Zr8AsP3 (space group #107) | vdW-DF3-opt2 (remark: doubtful: it includes the strain energy of another functional's geometry) | ΔE_mix vs. P4/nmm Zr2As and P4/nmm Zr2P: 3.314 meV/atom